Na$_3$AlS$_3$ (P2$_1$/c, No. 14) | r²SCAN | m$_e$* at 9° from [10$\bar{1}$] 0.32 m0 | m$_e$* at 23° from [101] 0.33 m0 | electron effective mass along the b axis 0.35 m0
C$_{18}$H$_{12}$O$_4$S$_4$ (P$\bar{1}$, No. 2) | r2SCAN+rVV10 shifted to the HSE06 gap | long-wavelength limit of the optical refractive index n$_∞$ 1.97 | high-frequency dielectric constant 3.89 | real part of the complex refractive index at 589 nm 2.09 | long-wavelength Δn 0.507 | birefringence (λ = 589 nm) 0.668 | Abbe number 8.9
HfPd$_8$ (I4/mmm, No. 139) | r²SCAN | calculated band gap with SOC 0.00 eV
NbRhPdCu (I$\bar{4}$m2, No. 119) | r²SCAN | mean imaginary part of the interband dielectric function from 800 to 2500 nm 22
CsU(PO4)2 (C2/m) | r2SCAN+U | elastic constant C$_{11}$ 34.1 GPa | elastic constant C$_{12}$ 21.8 GPa | elastic constant C$_{13}$ 7.6 GPa | elastic constant C$_{22}$ 97.5 GPa | elastic constant C$_{23}$ 15.1 GPa | elastic constant C$_{33}$ 32.5 GPa
C15 TiFe2 (Fd-3m) | r²SCAN | elastic constant C$_{11}$ 240 GPa | elastic constant C$_{12}$ 98.2 GPa | elastic constant C$_{44}$ 107 GPa
PN$_4$H$_8$At (P4/nbm, No. 125) | r2SCAN+rVV10 | energy above the hull (EAH) 12 meV atom⁻¹ | ρ$_{calc}$ 2.87 g/cm^3 | ΔH$_f$ (incl. SOC) -0.419 eV per atom
ZrTaS4 (P2/m) | r2SCAN+rVV10 | magnitude of the Ta quadrupole coupling constant 982 MHz | highest pure quadrupole resonance frequency of tantalum 205 MHz
LaPdIn$_6$ (P4/mmm, No. 123) | r²SCAN | La 5d partial density of states at the Fermi level per eV per La atom 0.41 | La 4f partial density of states at the Fermi level per eV per La atom 0.19 | Pd 4d partial density of states at the Fermi level per eV per Pd atom 0.12 | In 5s partial density of states at the Fermi level per eV per In atom 0.069 | In 5p partial density of states at the Fermi level per eV per In atom 0.20
cerium metal (Cmcm, No. 63) | r²SCAN | Ce–Ce nearest-neighbor distance 2.86 Å
scheelite-type BaWO4 (I41/a) | r²SCAN | EFG tensor eigenvalue V$_{zz}$ for Ba -5.84 ×10²¹ V/m² | Ba quadrupolar asymmetry parameter η$_Q$ 0.00 | magnitude of the Ba quadrupole coupling constant 33.3 MHz | highest pure quadrupole resonance frequency of barium 16.7 MHz | EFG tensor eigenvalue V$_{zz}$ for W 9.19 ×10²¹ V/m² | W quadrupolar asymmetry parameter η$_Q$ 0.00
Zr$_3$Au$_4$Zn$_2$ (C2/m, No. 12) | r²SCAN | avg. Bader vol. (Zr) 14.5 Å3 | avg. Bader vol. (Au) 22.3 Å3 | avg. Bader vol. (Zn) 13.7 Å3